{"formula": "TiNbCuRuAl4", "sg": "P-4m2", "case": "+1.5% uniaxial strain along [100]", "xc": "PET-OMAD-S (machine-learned potential)", "energy relative to the unstrained cell [meV/atom]": 0.503, "uniaxial stress, positive in tension [GPa]": 0.740}
{"formula": "Fe2HfSi2", "sg": "Pbcm", "case": "-4.5% biaxial strain in the (100) plane", "xc": "DFT (PBE)", "remark": "doubtful", "energy relative to the unstrained cell [meV/atom]": 76.51}
{"formula": "tetragonal ordered MgS₀.₅Se₀.₅", "sg": "P-4m2, tetragonal", "case": "biaxially strained by +1.2% in the (001) plane", "xc": "PET-OMat-S (machine-learned potential)", "energy relative to the unstrained cell [meV/atom]": 1.044, "mean in-plane stress, positive in tension [GPa]": 0.546}
{"formula": "orthorhombic Ta₂O₅", "sg": "Cmmm, orthorhombic", "case": "+4.5% [001] uniaxial strain", "xc": "PET-OMat-S+D3(BJ) (machine-learned potential)", "energy relative to the unstrained cell [meV/atom]": 54.55, "uniaxial stress, positive in tension [GPa]": 25.96}
{"formula": "InS", "sg": "I4/mcm", "case": "-1.5% uniaxial strain along [110]", "xc": "DFT-LDA", "energy relative to the unstrained cell [meV/atom]": 0.687, "uniaxial stress, positive in tension [GPa]": -0.599}
{"formula": "monoclinic ordered Sb₂S₁.₅Te₁.₅", "sg": "C2/m, monoclinic", "case": "biaxially strained by +2% in the (001) plane", "xc": "r2SCAN+D4", "energy relative to the unstrained cell [meV/atom]": 3.981, "mean in-plane stress, positive in tension [GPa]": 1.033}
{"formula": "Ga4PAs3", "sg": "R3m", "case": "-4.5% uniaxial strain along [0001], other dimensions held", "xc": "GFN1-xTB (tight binding)", "energy relative to the unstrained cell [meV/atom]": 18.01, "uniaxial stress, positive in tension [GPa]": -5.675}
{"formula": "tetragonal PtCoFe₆", "sg": "P4/mmm, tetragonal", "case": "biaxially strained by +3% in the (001) plane", "xc": "EAM (force field)", "energy relative to the unstrained cell [meV/atom]": 14.08, "mean in-plane stress, positive in tension [GPa]": 6.521}
{"formula": "In5Al2N7", "sg": "C2", "case": "+0.8% biaxial strain in the (001) plane", "xc": "PET-OMat-S (machine-learned potential)", "energy relative to the unstrained cell [meV/atom]": 1.280, "mean in-plane stress, positive in tension [GPa]": 1.737}
{"formula": "SnCs₂I₆ double perovskite", "case": "biaxially strained by +1.5% in the (001) plane", "xc": "PET-MAD-S 1.6 (machine-learned potential)", "energy relative to the unstrained cell [meV/atom]": 0.506, "mean in-plane stress, positive in tension [GPa]": 0.148}
{"formula": "WMo3", "sg": "R-3m", "case": "+2.4% uniaxial strain along [1-100], other dimensions held", "xc": "EAM (force field)", "energy relative to the unstrained cell [meV/atom]": 12.42, "uniaxial stress, positive in tension [GPa]": 10.26}
{"formula": "orthorhombic Bi₂Cu₃Ag₃", "sg": "Pmm2, orthorhombic", "case": "(001) plane strained biaxially by +3%, remaining dimensions unchanged", "xc": "PET-MAD-S 1.6 (machine-learned potential)", "energy relative to the unstrained cell [meV/atom]": 14.42, "mean in-plane stress, positive in tension [GPa]": 3.583}
{"formula": "2H-Au", "case": "biaxially strained by +1.6% in the (11-20) plane", "xc": "DFT (PBE)", "remark": "doubtful", "energy relative to the unstrained cell [meV/atom]": -1.135}
{"formula": "trigonal ordered Zr₀.₅Ti₀.₅SSe", "sg": "P3m1, trigonal", "case": "biaxially strained by -4.5% in the (0001) plane", "xc": "optB88-vdW", "energy relative to the unstrained cell [meV/atom]": 42.15, "mean in-plane stress, positive in tension [GPa]": -7.087}
{"formula": "InGaO3", "sg": "R3c", "case": "+1.5% biaxial strain in the (11-20) plane", "xc": "PW91", "energy relative to the unstrained cell [meV/atom]": 3.788, "mean in-plane stress, positive in tension [GPa]": 3.374}
{"formula": "trigonal Ge₇Si₅", "sg": "P3m1, trigonal", "case": "biaxially strained by +3% in the (10-10) plane", "xc": "Tersoff (force field)", "energy relative to the unstrained cell [meV/atom]": 20.92, "mean in-plane stress, positive in tension [GPa]": 4.970}
{"formula": "zincblende InSb", "sg": "F-43m, cubic", "case": "+1% [111] uniaxial strain", "xc": "r2SCAN+rVV10", "energy relative to the unstrained cell [meV/atom]": 0.774, "uniaxial stress, positive in tension [GPa]": 0.704}
{"formula": "cubic In₂RuLi", "sg": "Fm-3m, cubic", "case": "biaxially strained by +3% in the (110) plane", "xc": "SevenNet-0 (machine-learned potential)", "energy relative to the unstrained cell [meV/atom]": 9.283, "mean in-plane stress, positive in tension [GPa]": 2.637}
{"formula": "trigonal Mg₂HgSeTe₂", "sg": "P3m1, trigonal", "case": "(0001) plane strained biaxially by +2.4%, remaining dimensions unchanged", "xc": "DFT (PBEsol)", "energy relative to the unstrained cell [meV/atom]": 10.28, "mean in-plane stress, positive in tension [GPa]": 2.099}
{"formula": "cristobalite-type BAsO₄", "case": "biaxially strained by +3% in the (110) plane", "xc": "PET-MAD-S 1.6+D3(BJ) (machine-learned potential)", "energy relative to the unstrained cell [meV/atom]": 8.548, "mean in-plane stress, positive in tension [GPa]": 3.955}
{"formula": "monoclinic ordered W₀.₇₅Mo₀.₂₅Si₂", "sg": "C2/m, monoclinic", "case": "-0.75% [010] uniaxial strain", "xc": "MACE-MPA-0 (machine-learned potential)", "energy relative to the unstrained cell [meV/atom]": 1.039, "uniaxial stress, positive in tension [GPa]": -3.302}
{"formula": "orthorhombic In₂ScY₃N₆", "sg": "Pmmm, orthorhombic", "case": "biaxially strained by +2% in the (001) plane", "xc": "DFT (PBEsol)", "energy relative to the unstrained cell [meV/atom]": 11.77, "mean in-plane stress, positive in tension [GPa]": 7.120}
{"formula": "W₃S₅Se", "case": "freestanding sheet, uniaxially strained by +2.25% along a shortest lattice vector", "xc": "PET-OMAD-S (machine-learned potential)", "energy relative to the unstrained cell [meV/atom]": 5.332, "uniaxial stress, positive in tension [N/m]": 2.711}
{"formula": "trigonal ordered In₀.₅Ga₀.₅Se₀.₇₅Te₀.₂₅", "sg": "P3m1, trigonal", "case": "biaxially strained by -0.8% in the (0001) plane", "xc": "r2SCAN+D3(BJ)", "energy relative to the unstrained cell [meV/atom]": 1.162, "mean in-plane stress, positive in tension [GPa]": -0.785}
{"formula": "monoclinic ordered Sc₀.₅In₀.₅N", "sg": "C2/m, monoclinic", "case": "biaxially strained by +0.5% in the (001) plane", "xc": "DFT-LDA", "energy relative to the unstrained cell [meV/atom]": 0.700, "mean in-plane stress, positive in tension [GPa]": 1.900}
{"formula": "cubic MgCaGe", "sg": "F-43m, cubic", "case": "biaxially strained by -1% in the (111) plane", "xc": "PBE+D3", "energy relative to the unstrained cell [meV/atom]": 1.357, "mean in-plane stress, positive in tension [GPa]": -0.882}
{"formula": "Cd2SSe", "sg": "P3m1", "case": "+1.5% biaxial strain in the (11-20) plane", "xc": "Stillinger-Weber (force field)", "energy relative to the unstrained cell [meV/atom]": 4.356, "mean in-plane stress, positive in tension [GPa]": 1.749}
{"formula": "cubic ordered In₀.₂₅Al₀.₇₅As", "sg": "P-43m, cubic", "case": "+0.75% [001] uniaxial strain", "xc": "GFN1-xTB (tight binding)", "energy relative to the unstrained cell [meV/atom]": 0.137, "uniaxial stress, positive in tension [GPa]": 0.267}
{"formula": "monoclinic PdPtTe₄", "sg": "P2₁/c, monoclinic", "case": "+2.4% strain along [001], no Poisson relaxation", "xc": "PET-OMAD-S (machine-learned potential)", "energy relative to the unstrained cell [meV/atom]": 4.665, "uniaxial stress, positive in tension [GPa]": 2.543}
{"formula": "triclinic LaYSiGeO₇", "sg": "P1, triclinic", "case": "biaxially strained by +2.4% in the (010) plane", "xc": "MACE-MPA-0 (machine-learned potential)", "energy relative to the unstrained cell [meV/atom]": 7.890, "mean in-plane stress, positive in tension [GPa]": 3.546}
{"formula": "TiVCo2Si2", "sg": "Pmn21", "case": "-1.5% biaxial strain in the (001) plane", "xc": "PET-MAD-S 1.6 (machine-learned potential)", "energy relative to the unstrained cell [meV/atom]": 5.799, "mean in-plane stress, positive in tension [GPa]": -5.166}
{"formula": "beta-Nb2N", "sg": "P-31m", "case": "-2.4% biaxial strain in the (0001) plane", "xc": "DFT-LDA", "energy relative to the unstrained cell [meV/atom]": 23.24, "mean in-plane stress, positive in tension [GPa]": -12.23}